HZO (HfZrO₄) (space group No. 7), (Sr_Hf–W_Hf) defect complex, polar orthorhombic, Hf–Zr ordered on alternate (001) planes, defect charge -2, spin 1, roughly C1-symmetric by DD-PBE0 on HSE06 geometries => net unpaired spin on all hafnium atoms combined 0.02 electrons, net unpaired spin on all oxygen atoms combined 0.42 electrons, net unpaired spin on all strontium atoms combined 0.00 electrons, net unpaired spin on all tungsten atoms combined 1.49 electrons, net unpaired spin on all zirconium atoms combined 0.07 electrons
bixbyite indium(III) oxide, (Hf_In–V_In) defect complex, q = -1, S = 1/2, 6-fold and 6-fold coordinated In sites with mean O–In distances of 2.18 and 2.19 Å, approximate C1 symmetry by HSE06 (remark: this charge is never the stable one) => net unpaired spin on all hafnium atoms combined 0.00 electrons, net unpaired spin on all indium atoms combined -0.02 electrons, net unpaired spin on all oxygen atoms combined 1.02 electrons
baddeleyite-type hafnia, (Nb_Hf–Oᵢ) defect complex, spin-1/2 center with charge -2 and roughly C1 symmetry by r2SCAN on HSE06 geometries => net unpaired spin on all hafnium atoms combined 0.04 electrons, net unpaired spin on all niobium atoms combined 0.76 electrons, net unpaired spin on all oxygen atoms combined 0.20 electrons
zircon-type hafnium silicate, (P_Si–Y_Hf) defect complex, q = +1, S = 1/2, approximate Cs symmetry by r2SCAN on HSE06 geometries => net unpaired spin on all hafnium atoms combined -0.03 electrons, net unpaired spin on all oxygen atoms combined 1.05 electrons, net unpaired spin on all phosphorus atoms combined 0.00 electrons, net unpaired spin on all silicon atoms combined -0.03 electrons, net unpaired spin on all yttrium atoms combined 0.00 electrons